Simulation summary

Formula  Symmetry  System  Theory  Average distance from each atom to its closest neighbor [Å]  d_min(Bi–first shell) [Å]  Longest center-to-vertex distance in the Bi coordination polyhedron [Å]
Pb2BiTaO6  Amm2  +3.38% shear strain between [001] and [100]  DFT (r2SCAN)  2.067  2.262  2.407